{"formula": "low-density amorphous InGaZnO₄ (5.53 g/cm³)", "case": "In atom (bonded to 6 O at 2.12 to 2.23 Å), sample 5, generated by quenching, no defect introduced", "xc": "LAK on r2SCAN geometries", "remark": "such values missed their lab check, which had only other elements; a learned potential made the glass", "quadrupole coupling constant C_Q of ¹¹⁵In [MHz]": 139}